| compound | symmetry | case | theory | result |
|---|---|---|---|---|
| Nb$_3$S$_5$Te | Cm, no. 8 | - | mBEEF | electronic density of states near the Fermi level (within about 0.2 eV) 0.959 states/eV per atom |
| LiSc2NbO6 | R3 | +1.5% biaxial strain in the (0001) plane | r2SCAN+rVV10 | calculated VBM–CBM gap 4.32 eV |